DFT results

At the r2SCAN+rVV10 level, Al₄As₂S₃ [P1, #1] shows a ρ_calc of 2.93 g/cm³, an E_hull (compound itself excluded from the hull) of 43 meV per atom and a cohesive energy E_c of 4.30 eV/atom.
At the r²SCAN level, Li₂MoO₆Ti [R3, #146] shows a ρ_calc of 4.20 g/cm³, an E_hull (compound itself excluded from the hull) of 51 meV per atom and a cohesive energy E_c of 5.62 eV/atom.
At the r2SCAN+D4 level, germanium monosulfide (GeS) [R3̄m, #166] shows a ρ_calc of 4.06 g/cm³ and an E_hull (compound itself excluded from the hull) of 40 meV per atom. Experiment gives GeS (amorphous) a density of 3.31 g/cm³ (red-brown form, specific gravity).
According to r2SCAN+rVV10, Zn2AlPSe2 [Cmc21] has a ρ_calc of 4.42 g/cm³, an E_hull (compound itself excluded from the hull) of 16 meV per atom and a cohesive energy E_c of 3.46 eV/atom.
According to r²SCAN, ISnY [P4/nmm, #129] has a ρ_calc of 5.91 g/cm³, an E_hull (compound itself excluded from the hull) of 101 meV per atom, a cohesive energy E_c of 3.90 eV/atom and a total DOS at the Fermi energy of 0.26 per eV per atom.
According to r²SCAN, zinc cyanamide (ZnCN₂) [I4̄2d, #122] has a ρ_calc of 3.35 g/cm³, an E_hull (compound itself excluded from the hull) of -132 meV per atom and a cohesive energy E_c of 4.80 eV/atom.
At the r2SCAN+rVV10 level, IInPbTe [R3m, #160] shows a ρ_calc of 6.46 g/cm³, an E_hull (compound itself excluded from the hull) of 36 meV per atom and a cohesive energy E_c of 2.88 eV/atom.
According to r²SCAN, Mg₂N₃Nb [Cmcm, #63] (ISPIN = 1) has a ρ_calc of 4.15 g/cm³ and a cohesive energy E_c of 5.26 eV/atom.
According to r²SCAN, Ca2Au2Pb [P4/mbm] has a ρ_calc of 9.09 g/cm³, an E_hull (compound itself excluded from the hull) of -20 meV per atom, a cohesive energy E_c of 3.53 eV/atom and a total DOS at the Fermi energy of 0.39 per eV per atom.
At the r²SCAN level, BaSn3 [P63/mmc] shows a ρ_calc of 6.34 g/cm³, a cohesive energy E_c of 3.45 eV/atom and a total DOS at the Fermi energy of 0.403 per eV per atom.
At the r²SCAN level, Sn7GeSe16 [R-3m] shows a ρ_calc of 5.60 g/cm³ and a cohesive energy E_c of 3.18 eV/atom.
According to r²SCAN, HfPtZn₂ [Fm3̄m, #225] has a ρ_calc of 13.69 g/cm³, an E_hull (compound itself excluded from the hull) of 179 meV per atom, a cohesive energy E_c of 4.28 eV/atom and a total DOS at the Fermi energy of 0.31 per eV per atom.
At the r²SCAN level, BeMgSe₂ [I4̄2d, #122] shows a ρ_calc of 3.72 g/cm³, an E_hull (compound itself excluded from the hull) of 44 meV per atom and a cohesive energy E_c of 3.80 eV/atom.
According to r²SCAN, BeOsPtSi [P2₁, #4] has a ρ_calc of 13.92 g/cm³, an E_hull (compound itself excluded from the hull) of 155 meV per atom, a cohesive energy E_c of 5.99 eV/atom and a total DOS at the Fermi energy of 0.28 per eV per atom.
At the r2SCAN+rVV10 level, BrCa₂ITe [R3m, #160] shows a ρ_calc of 3.98 g/cm³, an E_hull (compound itself excluded from the hull) of 9 meV per atom and a cohesive energy E_c of 3.98 eV/atom.
According to r²SCAN, BaZnCl2F2 [Cmc21] has a ρ_calc of 4.33 g/cm³, an E_hull (compound itself excluded from the hull) of 90 meV per atom and a cohesive energy E_c of 4.03 eV/atom.
At the optB86b-vdW level, HgPoS₂ [R3̄m, #166] shows a ρ_calc of 7.05 g/cm³, an E_hull (compound itself excluded from the hull) of 57 meV per atom and a total DOS at the Fermi energy of 0.01 per eV per atom.
At the r²SCAN level, Ag₃Ge₄P₆Sn [Fmm2, #42] shows a ρ_calc of 5.35 g/cm³, an E_hull (compound itself excluded from the hull) of 0 meV per atom and a cohesive energy E_c of 3.47 eV/atom.
At the r²SCAN level, O₅Sr₂Ti₂ [P4/mmm, #123] shows a ρ_calc of 4.90 g/cm³, an E_hull (compound itself excluded from the hull) of 33 meV per atom, a cohesive energy E_c of 6.22 eV/atom and a total DOS at the Fermi energy of 0.27 per eV per atom.
At the r2SCAN+U level, copper scandium oxide (CuScO₂) [P3m1, #156] shows a ρ_calc of 5.00 g/cm³ and an E_hull (compound itself excluded from the hull) of 134 meV per atom.
According to r²SCAN, B₂BiHf₂ [P6̄m2, #187] has a ρ_calc of 12.86 g/cm³, an E_hull (compound itself excluded from the hull) of 164 meV per atom, a cohesive energy E_c of 6.06 eV/atom and a total DOS at the Fermi energy of 0.35 per eV per atom.
At the r²SCAN level, Ag2In2Te3Se [C2] shows a ρ_calc of 5.79 g/cm³, an E_hull (compound itself excluded from the hull) of 6 meV per atom and a cohesive energy E_c of 2.89 eV/atom.
At the PBEsol level, Ba₃Pd₂S [Cmmm, #65] shows a ρ_calc of 5.93 g/cm³, an E_hull (compound itself excluded from the hull) of 61 meV per atom and a total DOS at the Fermi energy of 0.22 per eV per atom.
According to r2SCAN+rVV10, Ba₄O₃ [P6₃/mmc, #194] has a ρ_calc of 5.71 g/cm³.